DFT results

r2SCAN gives HfOs on 3C-SiC(110) an interface energy per unit area of 2.06 J m⁻². r2SCAN predicts that ZrCr2 on O-terminated diamond(111) has an interface energy per unit area of -4.64 J m⁻². r2SCAN gives NbAu2 on AlN(10-10) an interface energy per unit area of 1.57 J m⁻². r2SCAN gives VPt on CdZnTe2(001) an interface energy per unit area of 0.94 J m⁻².